compound  space group  system  theory  result
Rb2Po3  Cc  Cs substituting for Rb (site 2 of 2), 1 in 12  DFT-r2SCAN  a-axis length 8.747 angstrom; cell parameter along the b axis 12.00 angstrom; lattice parameter c 8.581 angstrom; average of the 9 shortest interatomic distances from the doping site 3.996 angstrom; change in average atomic volume 1.020 %
ordered Sn0.6Ge0.4  Cm  -  DFT-PBEsol  a-axis length 10.81 angstrom; cell parameter along the b axis 5.351 angstrom; lattice parameter c 8.421 angstrom; conventional-cell β 105.3 deg